Simulation summary

compound; symmetry; case; method; remark; result
the reactant complex of the gas-phase abstraction Pt(CH3)2(cod) + OH → Pt(cyclo[CH2CH2CHCHCH2CHCHCH])(CH3)2 + H2O; -; "doublet; cod: 1,5-cyclooctadiene"; ωB97X-D3(BJ); -; "entropy at 298 K and 1 bar relative to the separated reactants -133.2 J/(mol K); Pt-O distance (additional bond between the two reactants) 2.16 Å; Pt-O Mayer bond order (additional bond between the two reactants) 0.76; total Hirshfeld charge on the first reactant's atoms 0.29 e; net spin population on the first reactant's atoms 0.66"
gaseous Ir(OMe)2⁻; -; triplet, anion of: dimethoxoiridium; B2GP-PLYP-D3(BJ)//ωB97X-D3(BJ); the singlet is spin-contaminated, so the true gap is probably about twice this; electronic energy of the singlet relative to the triplet 0.23 eV
GeSi₃; P4̄m2; substitutional rhodium on the germanium site (Rh_Ge), an ordered alloy; r2SCAN with HSE06 band edges; this method missed its lab check; "highest stable charge 1 e; lowest stable charge -1 e"
NiAs-type CuSn; -; -; r2SCAN + Boltzmann transport with electron-phonon scattering; this method missed its lab check; "phonon-limited resistivity at 295 K (along a) 5.36 μΩ cm; phonon-limited resistivity at 295 K (along c) 7.14 μΩ cm; phonon-limited resistivity at 295 K (from the conductivity's mean over directions) 5.85 μΩ cm; electron mean free path at 295 K, as ρλ over the phonon-limited resistivity 15.6 nm"
amorphous SiO2 with 4.1 OH per nm²; -; "C atom (in a molecule with no bond to the surface; bonded to 2 H, N and C; one of 2 alike) of intact adsorbed SiMe3(NEt2), coverage 0.69 per nm²"; r2SCAN on r2SCAN+rVV10 geometries; "one small patch, and a learned potential made the glass; the surface is metastable, as it has a lower form; at best metastable, as a reacted form is lower"; "Bader charge of C (ground state) 0.38 e; Bader charge of C (with the core hole, counting its charge) -0.77 e; adsorbate's gain of Bader electrons with the core hole (which overstates the charge transfer) 0.06; range of the initial-state C 1s shifts over the like atoms (highest less lowest) 0.22 eV"
anatase cell of 12 TiO₂ units with Ga occupying 3 of the Ti sites and 1 of the interstitial sites; -; lowest arrangement found, stress-free, space group P1, the ideal anatase cell's axes a ≤ b, single domain at 0 K and fixed strain; r2SCAN+rVV10 with PBEsol's Born charges and ε∞; this method missed its lab check; "mean static permittivity 36.9; static permittivity along a 47.9; static permittivity along b 40.6; static permittivity along c 22.4"
dimer-reconstructed Si(100)-(2×1) surface with each dimer atom capped by one Cl; -; "etch step (*Si)SiCl3 + Cl(g) → *Si• + SiCl4(g) (Cl• breaking the last Si-Si back bond; once the site has reacted with 2 Cl2; Ge in place of one of the site's Si neighbours), 1.18 nm² cell"; HSE06-D3(BJ)//r2SCAN+rVV10; "not checked against measurements; includes the strain of a crowded layer"; desorption energy of the gaseous product 0.41 eV
splitting of chemisorbed CH₃C into adsorbed CH₂C and a hydrogen adatom on Si-terminated MoSi₂(112) with the tetragonal structure; -; -; optB88-vdW//rev-vdW-DF2; the same calculation in rev-vdW-DF2 missed its lab check; activation barrier from the adsorbed reactant 1.31 eV
bilayer of WSSe (S-W-Se from the bottom) with its upper layer shifted 5/6 of the cell's long diagonal from AbA AbA stacking; -; sites lettered from the bottom, anions in capitals, AbA BcB is at 1/3; r2SCAN+rVV10; not checked against measurements; "energy relative to AbA BcB stacking 45.07 meV per unit cell; interlayer spacing between the facing atomic planes 3.548 Å; electrostatic potential step (vacuum above minus below) 1387.1 mV"
InGaZnO₄; P2/m; substitutional lithium on the zinc site complexed with substitutional silicon on the gallium site (Li_Zn–Si_Ga), Ga and Zn ordered in rows, charge +1, spin 1/2, about C1 symmetry, nucleus: Zn with 4 O at 1.97 to 2.03 Å, 2.03 Å from the atom with the most spin; HSE06; -; "quadrupole coupling eQVzz/h of ⁶⁷Zn 13.4 MHz; field-gradient asymmetry η 0.45; net spin on the atom (in its Voronoi cell) -0.001 electrons; net s spin on the atom (in its PAW sphere) -0.003 electrons; net p spin on the atom (in its PAW sphere) -0.005 electrons; net d spin on the atom (in its PAW sphere) 0.007 electrons"
4H-SiC; -; hydrogen in an interstitial position (Hᵢ), 4H polytype, charge -1, no free-carrier scattering, 1e20 defects/cm³, averaged over directions; r2SCAN + T-matrix and Boltzmann transport; "this method missed its lab check on dopants that give free carriers; the defect's scattering is probably a little low"; lattice thermal conductivity at 300 K (with only the defect's force-constant change, as if it had no mass) 272 W/(m K)
AlH₂Cl(ads) → AlH₂(ads) + Cl(ads) on IrAl(110) with mixed Al/Ir termination; -; -; optB88-vdW//rev-vdW-DF2; "the same calculation in rev-vdW-DF2 missed its lab check; a bond is so stretched that an adsorbate may be little more than its pieces; the top lies below the separated reactants or products"; activation barrier from the adsorbed reactant 0.78 eV
InH₂⁺ + NH₃ + 2e⁻ channel in electron ionization of gas-phase InH₂(NH₃); -; -; B2GP-PLYP-D3(BJ)//ωB97X-D3(BJ); not checked against measurements; thermochemical threshold energy at 0 K 7.23 eV
TiAlN₂; I4₁/amd; F bound to the N vacancy; r2SCAN+rVV10 on rescaled r2SCAN geometries; not checked against measurements; "log10 of the vacancies per host atom needed to trap half of the F (100 °C) -80.1; log10 of the vacancies per host atom needed to trap half of the F (400 °C) -44.5; log10 of the vacancies per host atom needed to trap half of the F (800 °C) -28.0"
an extra F atom in amorphous Ti35Al15N50; -; mean over cells, without zero-point energy; r²SCAN; "not checked against measurements; a most stable site has a host atom moved to another place, and a lower one may have been missed; a learned potential made the glass"; solution energy at the most stable site (per atom, from F2 gas) -5.09 eV
NbP; I4₁md; free-standing [110] nanowire (d = 0.42 nm), 4 atoms per repeat, as Nb2P2; RPBE on rescaled r2SCAN geometries; the relaxation wasn't fully converged; "largest atomic magnetic moment 1.06 μB; lowest atomic magnetic moment (negative if opposed to the largest) -0.73 μB; net sum of the atomic magnetic moments (per 4-atom cell) 0.33 μB"